DFT results

* non-crystalline germanium-arsenic-tellurium-selenium (33 at.% Ge, 27 at.% As, 32.8 at.% Te and 7.2 at.% Se): r2SCAN+D3 (remark: a learned potential made the glass) formation energy 0.0494 eV/atom